rutile TiO2 with 1 La for Ti and 1 V for Ti in 8 formula units, lowest arrangement found, stress-free, space group P1 by r2SCAN+rVV10 (remark: not checked against measurements; the rutile cell is partly reconstructed) -> share of O in the valence band edge 0.98, share of Ti in the conduction band edge 0.49, share of V in the conduction band edge 0.42, share of O in the conduction band edge 0.09
anatase TiO2 with 3 Ti replaced by Ga plus 1 Ga interstitial per 16 f.u., most stable of the configurations tested, unstressed, P1 space group by r2SCAN+rVV10 (remark: not checked against measurements) -> share of O in the valence band edge 0.97, share of Ti in the conduction band edge 0.97
rutile TiO2 with 1 Hf for Ti in 8 formula units, (110) film clamped to the lattice of MoO2, space group Cm by r2SCAN+rVV10 (remark: not checked against measurements; for one orientation of the dopants) -> share of O in the valence band edge 0.93, share of Ti in the valence band edge 0.06, share of Ti in the conduction band edge 0.87, share of O in the conduction band edge 0.08, share of Hf in the conduction band edge 0.05
anatase TiO2 with 3 Sc for Ti and 1 interstitial Sc in 16 formula units, lowest arrangement found, stress-free, space group P1 by r2SCAN+rVV10 (remark: not checked against measurements) -> share of O in the valence band edge 0.97, share of Ti in the conduction band edge 0.89, share of O in the conduction band edge 0.07
La-doped anatase TiO2 with 2 La substituting for Ti and 1 oxygen vacancy per 8 formula units, most stable of the configurations tested, unstressed, P1 space group by r2SCAN+rVV10 (remark: not checked against measurements; the anatase cell is probably only metastable; the anatase cell is partly reconstructed) -> share of O in the valence band edge 0.93, share of Ti in the valence band edge 0.06, share of Ti in the conduction band edge 0.97
perovskite BaZrO3 with 1 Ca for Ba in 8 formula units, stress-free, space group Pm by r2SCAN+rVV10 (remark: not checked against measurements) -> share of O in the valence band edge 0.99, share of Zr in the conduction band edge 0.87, share of O in the conduction band edge 0.06, share of Ba in the conduction band edge 0.05
coherent rutile TiO2/GeO2 multilayer with periodic (100) stacking, 1 and 1 cation planes in turn, stress-free, space group Cmmm by r2SCAN+rVV10 (remark: not checked against measurements) -> share of O in the valence band edge 0.99, share of Ti in the conduction band edge 0.72, share of Ge in the conduction band edge 0.17, share of O in the conduction band edge 0.11
perovskite PbTiO3, (001) film at 0% biaxial strain, space group Amm2 by r2SCAN+rVV10 (remark: not checked against measurements) -> share of O in the valence band edge 0.66, share of Pb in the valence band edge 0.33, share of Ti in the conduction band edge 0.93, share of O in the conduction band edge 0.07
a (100) superlattice of rutile TiO2 and SiO2, 2 and 2 cation planes in turn, stress-free, space group Pmn21 by r2SCAN+rVV10 (remark: not checked against measurements) -> share of O in the valence band edge 0.99, share of Ti in the conduction band edge 0.87, share of O in the conduction band edge 0.11
coherent, periodic (111) multilayer of perovskite-phase SrTiO3 and CaZrO3, 2 and 2 cation planes in turn, stress-free, space group R3 by r2SCAN+rVV10 (remark: not checked against measurements) -> share of O in the valence band edge 0.96, share of Ti in the conduction band edge 0.80, share of O in the conduction band edge 0.09, share of Zr in the conduction band edge 0.09
TiO2 anatase, (100) thin film, +1% in-plane biaxial strain, Imma symmetry by r2SCAN+rVV10 (remark: not checked against measurements) -> share of O in the valence band edge 0.98, share of Ti in the conduction band edge 0.98
rutile TiO2 with 2 Ga for Ti and 1 O vacancy in 8 formula units, lowest arrangement found, (110) film clamped to the lattice of SnO2, space group P1 by r2SCAN+rVV10 (remark: not checked against measurements; for one orientation of the dopants) -> share of O in the valence band edge 0.98, share of Ti in the conduction band edge 0.90, share of O in the conduction band edge 0.07